First-principles data

With LAK on r2SCAN geometries, we obtain for an O atom (bonded to 1 In and 2 Ga; 3.19 Å from the defect) at interstitial H (charge -1; as a hydroxyl; nearest metals Zn at 2.6 Å, In at 2.6 Å, In at 2.7 Å, Ga at 3.0 Å and Ga at 3.1 Å) in non-crystalline In–Ga–Zn oxide with [In]:[Ga]:[Zn] = 1:3:2 (remark: such values missed their lab check; a learned potential made the glass; metals trap two of the electrons, and in HSE06 such forms are almost never as stable as charge +1; the sign means little, as η is near 1) a quadrupole coupling C_Q of ¹⁷O of 2.59 MHz. With DD-PBE0 on HSE06 geometries, we obtain for the Ti_Si defect in diamond cubic silicon (charge -1, spin 1/2, about D2d symmetry, nucleus: Si with 4 Si at 2.35 to 2.36 Å, 7.71 Å from the atom with the most spin, mean of 4 alike) (remark: sensitive to the k-mesh; the isotropic part lacks core polarization) an isotropic ²⁹Si hyperfine coupling a of 0.77 MHz and an axial ²⁹Si hyperfine coupling b (A∥ = a + 2b) of 0.10 MHz. With GGA-PBEsol, we obtain for Pca2₁ HfO2 with 6.25% Al on cation sites, compensated by vacancies on 1.56% of O sites (stress-free, Hf30Al2O63 SQS supercell, one configuration) (remark: not checked against measurements) a Hill bulk modulus of 196 GPa and a Hill shear modulus of 89 GPa. Calculations on the Cu_Hf defect in ordered Hf0.5Zr0.5O2 (Pc, No. 7) (polar orthorhombic phase, Hf and Zr in alternate (001) planes, charge 0, spin 3/2, about C1 symmetry, nucleus: O with 1 Cu at 2.05 Å, 2 Zr at 2.13 to 2.33 Å and 1 Hf at 2.24 Å, 2.05 Å from the atom with the most spin) with DD-PBE0 on HSE06 geometries (remark: a lower, rearranged state exists) yield an isotropic ¹⁷O hyperfine coupling a of -15.8 MHz, an axial ¹⁷O hyperfine coupling b (A∥ = a + 2b) of -8.29 MHz, a quadrupole coupling eQVzz/h of ¹⁷O of -3.21 MHz and a net spin on the atom (in its Voronoi cell) of 0.143 electrons. Calculations on the aqueous cleavage of the Ga-O bond of Ga(OH)2(H2O)-OZn(OH)(H2O)2 (a cluster model of an oxide of In, Ga, Zn or Sn, such as IGZO or ITO) by oxalic acid (3 extra explicit H2O, [etchant] = 1 M, incoming ligand coordinates to the metal first) with PBE0-D3(BJ)/SMD//B3LYP-D4 (remark: this method missed its lab check; the vibrations don't confirm a saddle; includes the metal's uptake of water; the metal may hold too few waters; forms with a further bridge, which can be much lower, were left out) yield a Gibbs energy of the first transition state relative to the separated reactants (Ga-O forms, 25 °C) of -19.8 kJ/mol. Calculations on bis(ethylcyclopentadienyl)ruthenium adsorbed on NH-functionalized TiN(111) with all sites of the next N plane taken by NH (0.93 nm² periodic slab, gas held at 10 Pa) with transition-state theory on optB88-vdW//r2SCAN+rVV10 (remark: not checked against measurements) yield a log10 of the equilibrium fractional coverage by the intact molecule, ignoring reactions (250 °C) of -2.9. Calculations on the etch step *Zr + *OH + HF(g) → *Zr-F + H2O(g) (HF turning OH into H2O; once the site has reacted with 1 HF) on bare monoclinic ZrO2(-111) (1.33 nm² cell) with ωB97M-V//r2SCAN+rVV10 (remark: not checked against measurements) yield a reaction energy (from the separated reactants to the separated products) of -0.43 eV, a reaction energy (from the separated reactants to the adsorbed products, before desorption) of -1.12 eV and a desorption energy of the gaseous product of 0.69 eV. With HSE06, we obtain for interstitial hydrogen near the interfaces of SiO2 on the polar basal faces of 4H-SiC (1.2 Å into the amorphous SiO2 from interface 1, the Si face, (0001), of 4H-SiC against SiO2, bonded to 1 C at charge +2, bonded to 1 Si at charge -1) (remark: one site in one model) a net spin moment (charge state +2) of 1 μB, a length of the H atom's shortest bond, to C (charge state +2) of 1.084 Å, an intrinsic atomic orbital (IAO) charge of the H atom (charge state +2) of 0.21 e and a largest Hirshfeld spin of one atom, on C (charge state +2) of 0.69 μB. With rev-vdW-DF2//r2SCAN+rVV10, we obtain for the removal of one surface atom as InF3(g) on rearranged configuration of a-InGaZnO4 with surface OH after HF adsorption at 3.4 molecules/nm² (simulation cell with a 1.16 nm² cross-section parallel to the surface) (remark: not checked against measurements; a rebuilt layer, which a real surface needn't reach; an upper bound; one patch of a glass that a learned potential made) a removal energy (at the easiest site found, with any ligands taken from the surface) of 3.99 eV. With DD-RSH-CAM, we obtain for the Mg_i defect in ZB indium arsenide (remark: a further charge may be stable; a lower state may be missing; this method missed its lab check) a highest stable charge of 2 e and a lowest stable charge of 0.00 e. Calculations on C interstitial at the asymmetric Σ23 (5 -14 3)/(-5 -13 6) grain boundary in bcc Mo (40.5° misorientation) (stability rank 34 (of 82 sites, from the most stable down) by ML interatomic potential, 0.66 solute atoms per nm² of area) with RPBE (remark: not checked against measurements) yield a segregation energy from its most stable site in bulk Mo (negative if bound) of -1.38 eV. With ωB97M-V without VV10//ωB97X-D3(BJ), we obtain for gaseous SiHCl (name: chlorosilylene) a dipole moment of 1.09 D and a mean static electronic polarizability of 6.90 Å³. Calculations on wurtzite-structure GaN with 33.3% of its cation sites occupied by Gd (0 GPa, one Ga32Gd16N48 quasirandom supercell, lowest of the unconstrained ferroelectric switching paths found, 48 formula units) with r2SCAN+rVV10 (remark: 4f levels left out) yield a volume per cation site (at the transition state) of 27.42 Å³, a c/a ratio (at the transition state) of 1.619 and a theoretical band gap (at the transition state) of 1.78 eV. With transition-state theory on r2SCAN+rVV10, we obtain for HfCl4 adsorbed on a full inhibitor layer of (dimethylamino)trimethylsilane (bound by SiMe3(NMe2) + H* → SiC3H9* + C2H7N; 2.8 per nm²) on OH-terminated amorphous SiO2 (4.1 OH nm⁻²) (1.45 nm² periodic slab, gas held at 10 Pa) (remark: not checked against measurements; one patch of a glass that a learned potential made; the slab has a lower form; with estimated vibrations) a log10 of the equilibrium fractional coverage by the intact molecule, ignoring reactions (250 °C) of -8.4. Calculations on the H + Xe system (two neutral atoms in free space) (lowest-lying state found, taken as positive with the positive pole at Xe) with scalar-relativistic r2SCAN yield a dipole moment (0.05 Å apart) of 0.53 D, a dipole moment (0.07 Å apart) of 0.51 D, a dipole moment (0.1 Å apart) of 0.64 D, a dipole moment (0.125 Å apart) of 0.68 D, a dipole moment (0.15 Å apart) of 0.68 D and a dipole moment (0.2 Å apart) of 0.82 D. Calculations on Pca2_1 HfO2:(La,Sc) with 6.25% La and 6.25% Sc on the cation sublattice and 3.12% charge-compensating V_O on the O sublattice (stress-free, Hf28La2Sc2O62 SQS supercell, one configuration) with r2SCAN+rVV10 yield a volume per cation site of 33.66 Å³ and a mean polar displacement of the anions from their fluorite sites of 0.266 Å.